Simulation summary

RPBE on r2SCAN geometries run on Ti [P63/mmc], dissolved Hf (remark: the same calculation in r2SCAN missed its lab check on differences between solutes; this route is in doubt) finished: equilibrium vacancy-mechanism diffusion activation energy Q, measured from its lowest-energy site = 2.54 eV